Ta2ZrC3 (space group P2_1/m, #11), -0.5% axial strain in the [001] direction | SevenNet-0 (machine-learned potential) | energy relative to the unstrained cell 0.234 meV/atom | uniaxial stress, positive in tension -1.268 GPa